Calculations on rubidium hydrogen sulfide in I4/m with r2SCAN yield a frequency of the lowest Γ-point optical mode (negative values denote imaginary frequencies) of 45.61 cm⁻¹, a mean high-frequency relative permittivity of 3.115 and a long-wavelength refractive index n∞ averaged over polarisation directions of 1.765.

With HSE06, we obtain for Mg2CdZnSe4 in I-42m a CBM effective mass of 0.17 m0.

With HSE06, we obtain for Rb2AgAuS2 in P-6m2 a theoretical smallest direct gap of 0.253 eV.

With optPBE-vdW, we obtain for Ti2CuGe in P4/mmm ((001) biaxial strain, ε = +0.5%) a density of states within about 0.2 eV of the Fermi energy of 1.021 states/eV per atom, a Fermi-surface average of vF of 2.455 10⁵ m/s, a strain energy of 0.274 meV atom⁻¹ and a mean in-plane normal stress in the tension-positive convention of 0.518 GPa.